## tetragonal Ti8Pd intermetallic [No. 139]
DFT (r2SCAN) results
average volume per atom: 16.6 Å3/atom

## HfV2N [P4/nmm]
DFT-PBEsol results
remark: without LO-TO splitting
highest Γ-point phonon frequency: 548 cm-1

## tetragonal Pd5Ni intermetallic [No. 123]
DFT (LDA) results
net magnetization: 0.33 Bohr magnetons per atom

## trigonal lithium lutetium telluride LiLuTe2 [No. 156]
DFT (r2SCAN) results
average volume per atom: 30.4 Å3/atom

## Ga2AsBi [I-42d]
hybrid DFT (HSE06) results
average volume per atom: 27.1 Å3/atom

## orthorhombic barium copper arsenide BaCuAs2 [No. 63], at the lattice parameters of BaPdAs2
SevenNet-l3i5 (machine-learned potential) results
lowest optical phonon frequency at Γ (imaginary shown as negative): -35.09 cm-1

## Cd4Zn2SSe5 [P3m1]
TASK results
calculated E_gap: 2.12 eV

## orthorhombic F1 S1 Y1 [No. 62], (001) plane strained biaxially by -3%, remaining dimensions unchanged
r2SCAN+D3(BJ) results
remark: without LO-TO splitting
highest Γ-point phonon frequency: 489 cm-1